Computed values

- zinc-blende GaSb (space group F-43m): RPBE+D3 shear modulus (Hill average) 29.56 GPa, Young's modulus (Hill average) 73.48 GPa, elastic constant C11 74.76 GPa, elastic constant C12 34.07 GPa, elastic constant C44 37.97 GPa, Poisson's ratio (Hill average) 0.243 [experiment: shear modulus = 34 GPa (polycrystal, 298 K), Young's modulus = 76 GPa (cubic, 298 K), C11 = 88.34 GPa (single crystal, 300 K), C12 = 41.43 GPa (zinc blende), C44 = 43.25 GPa (zincblende, single crystal, 298 K), Poisson's ratio = 0.3 (sphalerite)]
- monoclinic Hf1 Si4 Ti1 W2 (space group Pm): PET-OMat-S (machine-learned potential) shear modulus (Hill average) 92.52 GPa, Young's modulus (Hill average) 236.8 GPa
- Pd (space group Fm-3m): EAM (force field) shear modulus (Hill average) 49.38 GPa, Young's modulus (Hill average) 136.6 GPa, elastic constant C11 232.8 GPa, elastic constant C12 175.7 GPa, elastic constant C44 71.30 GPa [experiment: shear modulus = 50 GPa (fcc, 293 K), Young's modulus = 112 GPa (fcc, 298 K), C11 = 227.1 GPa (cubic, single crystal), C12 = 176 GPa (fcc, 298 K), C44 = 71.7 GPa (fcc, 298 K)]
- tetragonal O6 Se1 W1 (space group P4mm): SevenNet-l3i5 (machine-learned potential) shear modulus (Hill average) 52.19 GPa, Young's modulus (Hill average) 130.1 GPa, highest zone-centre vibration of the computed cell 962.2 cm⁻¹, Poisson's ratio (Hill average) 0.246, longitudinal speed of sound in a polycrystal 5.314 km/s, transverse speed of sound in a polycrystal 3.084 km/s